DFT results

Nb4Mn2Si5 in Ibam, #72
functional: DFT-r2SCAN
number of 4d electrons per niobium atom in filled states: 4.5
centroid of the occupied Nb 4d PDOS (E_F = 0): -2.76 eV
number of 3d electrons per manganese atom in filled states: 5.9
centroid of the occupied Mn 3d PDOS (E_F = 0): -2.51 eV
number of 3p electrons per silicon atom in filled states: 2.8
centroid of the occupied Si 3p PDOS (E_F = 0): -3.99 eV

Sr2Cu2TeO6Br2 in P2_1/c, #14
functional: DFT-r2SCAN
first-order pressure coefficient of the electronic gap: -7.2 meV/GPa
theoretical V(dE_g/dV): 0.37 eV
theoretical logarithmic volume derivative of the minimum direct bandgap: 0.39 eV
logarithmic derivative of the magnetic moment with respect to volume: 0.20
B: 50.4 GPa

Ti2MnCoIr2Al2 in P-4m2, #115
functional: DFT-r2SCAN
remark: metallic, and in good metals electrons carry most of the heat
bulk-to-shear modulus ratio: 1.99
longitudinal elastic wave velocity (v_l): 5.45 km s⁻¹
shear sound velocity: 2.99 km s⁻¹
mean acoustic wave velocity: 3.33 km s⁻¹
Debye temperature (Θ_D): 413 K
κ_L,min: 1.1 W m⁻¹ K⁻¹

Ga5AlSn in P4/mmm
functional: DFT-r2SCAN
Fermi-level DOS projected onto Ga 4s orbitals (per eV per Ga atom): 0.12
Fermi-level DOS projected onto Ga 4p orbitals (per eV per Ga atom): 0.24
Fermi-level DOS projected onto Al 3p orbitals (per eV per Al atom): 0.21
Fermi-level DOS projected onto Sn 5s orbitals (per eV per Sn atom): 0.072
Fermi-level DOS projected onto Sn 5p orbitals (per eV per Sn atom): 0.38

Ba2Bi3 in P4/mbm, #127
functional: r²SCAN+rVV10
ρλ along the worst axis: 35.2 ×10⁻¹⁶ Ω m²

CuAlSeS in Cc, #9
functional: DFT-r2SCAN
average Bader charge of Cu: 0.48 e
average Bader charge of Al: 2.28 e
average Bader charge of Se: -1.32 e
average Bader charge of S: -1.43 e

YCu3S3 in P-31m, #162
functional: r²SCAN with spin–orbit coupling
r2SCAN-calculated gap including spin-orbit effects: 1.53 eV
expt.: YCu3S3 (trigonal, P-3): band gap 1.78 eV (conductivity)

V4Rh5In in P4/mmm, #123
functional: DFT-r2SCAN
C_abs/V of a small sphere in water (400–700 nm): 9.1 μm²/μm³
C_abs/V of a small sphere in water (700–1350 nm): 3.1 μm²/μm³

Y4MgAu in F-43m
functional: DFT-r2SCAN
number of 4d electrons per yttrium atom in filled states: 2.1
centroid of the occupied Y 4d PDOS (E_F = 0): -1.13 eV
number of 5d electrons per gold atom in filled states: 9.5
centroid of the occupied Au 5d PDOS (E_F = 0): -5.30 eV

Hf(HPO3)2 in P-3
functional: r²SCAN+rVV10
number of 5d electrons per hafnium atom in filled states: 1.7
occupied Hf 5d band center relative to the valence band maximum: -3.81 eV
number of 1s electrons per hydrogen atom in filled states: 1.0
occupied H 1s band center relative to the valence band maximum: -3.58 eV
number of 3p electrons per phosphorus atom in filled states: 1.4
occupied P 3p band center relative to the valence band maximum: -5.11 eV

ordered Hf0.5Zr1.5InC in P3m1, #156
functional: DFT-r2SCAN
mean imaginary part of the interband dielectric function from 800 to 2500 nm: 21

Ba2ZnOsO6 in Fm-3m, #225
functional: DFT-HSE06
theoretical band-gap energy: 0.82 eV

orthorhombic BaGe2
functional: DFT-r2SCAN
electron DOS mass m_de: 0.96 m0
effective conduction band density of states (300 K): 2.4e+19 cm^-3
energy difference between the first and second conduction bands: 0.00 eV
hole eff. mass: 0.53 m0
m*_DOS,h: 0.83 m0
effective valence band density of states (300 K): 1.9e+19 cm^-3

RbK2Au3Sb2 in R-3m, #166
functional: r²SCAN+rVV10
CBM effective mass: 0.23 m0

calcium ferrite-type MgAl2O4
functional: DFT-r2SCAN
stiffness matrix element C11: 360 GPa
stiffness matrix element C12: 92.7 GPa
stiffness matrix element C13: 147 GPa
stiffness matrix element C22: 516 GPa
stiffness matrix element C23: 72.5 GPa
stiffness matrix element C33: 453 GPa

Rb4LiNp3O12 in Im-3m, #229
functional: r²SCAN shifted to the HSE06 gap
long-wavelength limit of the optical refractive index n_∞: 1.98
high-frequency dielectric constant: 3.91
real part of the complex refractive index at 589 nm: 2.03
Abbe number (ν_d): 24
direct optical absorption onset E_onset at 1 μm⁻¹: 4.16 eV
theoretical offset of the absorption onset above the band gap: 1.24 eV